According to r²SCAN+rVV10 with HSE06 band edges, cubic MgO (100) with a cubic CoGa (110) overlayer, coincidence cell 2 (remark: this method failed a lab check: a barrier's change between two metals on one substrate) has an electron barrier height of 3.95 eV and a hole barrier height of 2.75 eV. At the r²SCAN+rVV10 with HSE06 band edges level, orthorhombic InGaN<sub>2</sub> (100) [wurtzite (11-20)] with a hexagonal MgB<sub>2</sub> (0001) overlayer (remark: this method failed a lab check: a barrier's change between two metals on one substrate) shows an electron barrier height of -0.497 eV and a hole barrier height of 2.09 eV. At the r²SCAN+rVV10 with HSE06 band edges level, hexagonal CdS (0001)A with a hexagonal Mg (0001) overlayer (remark: this method failed a lab check: a barrier's change between two metals on one substrate) shows an electron barrier height of 0.160 eV and a hole barrier height of 2.03 eV. According to r²SCAN with HSE06 band edges, a GdSi/Si (001) Schottky contact, with interfacial Te (remark: this method failed a lab check: a barrier's change on adding atoms; 4f levels left out) has an electron barrier height of 0.344 eV and a hole barrier height of 0.775 eV. At the r²SCAN+rVV10 with HSE06 band edges level, SiC (110) [F-43m] with a hexagonal Ti<sub>5</sub>Si<sub>3</sub> (10-10) overlayer (remark: this method failed a lab check: a barrier's change between two metals on one substrate) shows an electron barrier height of 0.639 eV and a hole barrier height of 1.58 eV. When Ti5Si3 on SiC (α) is measured, the Schottky barrier for electrons is 0.9 eV (n-type, polycrystalline silicide contact). According to r²SCAN+rVV10 with HSE06 band edges, a film of Pd (001) on ZnTiO<sub>3</sub> (10−14) (ilmenite structure) has an electron barrier height of 2.01 eV. According to r²SCAN+rVV10 with HSE06 band edges, cubic RbF (100) with a cubic ScPt<sub>3</sub> (100) overlayer (remark: this method failed a lab check: a barrier's change between two metals on one substrate) has an electron barrier height of 0.487 eV and a hole barrier height of 7.25 eV. According to r²SCAN+rVV10 with HSE06 band edges, tetragonal Ba<sub>2</sub>ZrS<sub>4</sub> (001) with a tetragonal ZrAl<sub>3</sub> (001) overlayer (remark: this method failed a lab check: a barrier's change between two metals on one substrate) has an electron barrier height of -0.970 eV and a hole barrier height of 2.33 eV. According to r²SCAN+rVV10 with HSE06 band edges, tetragonal Ca<sub>4</sub>P<sub>2</sub>O (001) with an orthorhombic CuTe (001) overlayer (remark: this method failed a lab check: a barrier's change between two metals on one substrate) has an electron barrier height of 1.58 eV and a hole barrier height of 0.459 eV. At the r²SCAN+rVV10 with HSE06 band edges level, tetragonal CuGaSe<sub>2</sub> (101) with an orthorhombic Ni<sub>2</sub>Si (100) overlayer (remark: this method failed a lab check: a barrier's change between two metals on one substrate) shows an electron barrier height of 0.489 eV and a hole barrier height of 0.874 eV. At the r²SCAN+rVV10 with HSE06 band edges level, a film of Au (001) on LaOBr (001) (matlockite structure) shows an electron barrier height of 2.04 eV. At the r²SCAN+rVV10 with HSE06 band edges level, Pmmn Cu3Ge(001) on P-6m2 InSe(0001) (remark: this method failed a lab check: a barrier's change between two metals on one substrate) shows an electron barrier height of -0.227 eV and a hole barrier height of 1.33 eV.